{"compound": "La2Hf2O7 with an amorphous structure", "system": "reaction Hf-O + H2 → Hf-H + H-O of one molecule with one Hf-O bond, at one 2.15 Å bond picked for a low transition state and for a low product, with the attacked Hf bonded to 6 O, and the leaving O to 2 Hf and 2 La at angles of 90°, 123° and 126° to the bond, at the transition state", "method": "r2SCAN+rVV10", "remark": "a learned potential made the glass; other bonds change too", "Bader charge on the attacked Hf atom [e]": 2.51, "q_Bader(leaving O) [e]": -1.33, "atoms-in-molecules (AIM) net charge of the molecule's attacking hydrogen [e]": -0.38, "Bader charge of the transferred hydrogen [e]": 0.28}